First-principles data

Crystal & System & Functional & Remark & ΔE$_{sub}$ [eV] \\
\hline
L12 PtCu$_{3}$ & Pt-site As (As$_\text{Pt}$), site fraction 1/8 & r2SCAN+SOC & doubtful: it includes the strain energy of another functional's geometry & 0.58 \\